First-principles data

| formula | symmetry | functional | mean phonon thermal conductivity κph at a temperature of 300 K [W/(m·K)] | phonon thermal conductivity perpendicular to the c-axis at room temperature [W/(m·K)] | κL along the c axis at room temperature [W/(m·K)] | orientation-averaged phonon thermal conductivity at room temperature for isotopically pure material [W/(m·K)] | lab value |
|---|---|---|---|---|---|---|---|
| epsilon-indium monoselenide | P-6m2 | PET-OMAD-S+D3(BJ) (machine-learned potential) | 5.662 | 7.695 | 1.597 | 5.761 | InSe (γ, R3m): thermal conductivity 0.76 W/(m K) (along c), thermal conductivity 10.42 W/(m K) (in the basal plane) |